Compound  Case  Theory  Remark  Result
pristine Ir(111)  N atom (bonded to N, and to Ir of the surface) of intact adsorbed N2O, θ = 0.98 nm⁻²  r2SCAN+rVV10  at best metastable, as a reacted form is lower  nitrogen–nitrogen bond length 1.20 Å; r(N_ads–Ir_surf) 1.98 Å; Δz above the uppermost heavy atom of the adsorbate-free surface 2.0 Å
m-hafnium(IV) oxide  N substitutional on O paired with a N substitutional on O, q = +3, 3-coordinate O site, point group C1  HSE06 at r2SCAN's lattice  -  N–N bond length at the defect 1.167 Å
NH<sub>2</sub>/NH-terminated a-Si<sub>3</sub>N<sub>4</sub> (4.3 NH<sub>2</sub> nm⁻², 4.3 NH nm⁻²)  surface N atom (bonded to N and 3 Si; 2.5 Å below the adsorbate-free surface's top heavy atom) beside reacted XeF2 (split into Xe (with no bond to the surface) and 2 × F (on Si)), θ = 0.86 nm⁻²  r2SCAN+rVV10  one small patch, and a learned potential made the glass; the surface is metastable, as it has a lower form; other products may be lower  nitrogen–nitrogen bond length 1.47 Å; shortest N–Si bond length 1.84 Å; max. N-Si bond distance 1.95 Å
clean Si-Co-Si trilayer-terminated CoSi<sub>2</sub>(111)  N atom (bonded to N, and to Co of the surface) of intact adsorbed N2, θ = 0.91 nm⁻²  r2SCAN+rVV10  -  nitrogen–nitrogen bond length 1.11 Å; r(N_ads–Co_surf) 1.81 Å; Δz above the uppermost heavy atom of the adsorbate-free surface 1.6 Å
wurtzite gallium mononitride  interstitial N, Cs geometry, charge q = -1  HSE06 at r2SCAN's lattice  -  N–N bond length at the defect 1.437 Å